Calculated properties

Task: estimate the hybrid DFT (HSE06) result for Ta2MoSe4Te2 in P3m1 (uniaxial strain ∥ [11-20]: -2.4%).
Answer: density of states within about 0.2 eV of the Fermi level 0.536 states/eV per atom

Q: What does PBEsol+SOC give for Co2PtNi2 in C2/m?
A: The density of states within about 0.2 eV of the Fermi level is 1.184 states/eV per atom, the largest spin moment on one atom is 1.698 μB and the largest orbital moment on one atom, in size is 0.084 μB.

Q: What does DFT (r2SCAN) give for MoVB4 in Immm?
A: The density of states within about 0.2 eV of the Fermi level is 0.415 states/eV per atom, the Drude plasma energy (mean over directions) is 6.286 eV and the resistivity times mean free path, ρλ (mean over directions) is 7.160 10⁻¹⁶ Ω m².

Task: estimate the OFR2 result for Mn3Ni2 in Immm.
Answer: density of states within about 0.2 eV of the Fermi level 1.549 states/eV per atom, spin polarisation near the Fermi level 11.44 % and largest spin moment on one atom 0.661 μB